First-principles data

| Compound | Space group | System | Functional | Remark | Highest phonon wavenumber at q = 0 (without LO–TO splitting) [1/cm] |
|---|---|---|---|---|---|
| HNSr2 | P-3m1 | cell parameters taken from Ba2NH | vdW-DF2 | without LO-TO splitting | 526 |
| CuGeSbTe | R3m | cell parameters taken from CuGeAsTe | r²SCAN | without LO-TO splitting | 271 |